Task: estimate the PET-OMAD-S (machine-learned potential) result for Cu6PbWS8 (F-43m).
Answer: shear modulus (Hill average) 21.67 GPa, Young's modulus (Hill average) 58.05 GPa, elastic constant C11 80.50 GPa, elastic constant C12 50.09 GPa, elastic constant C44 27.49 GPa and Poisson's ratio (Hill average) 0.339

Task: estimate the PBEsol result for LaSb (P4/mmm).
Answer: shear modulus (Hill average) 20.09 GPa, Young's modulus (Hill average) 54.48 GPa, elastic constant C11 122.7 GPa, elastic constant C12 41.11 GPa, elastic constant C13 34.33 GPa and elastic constant C33 105.3 GPa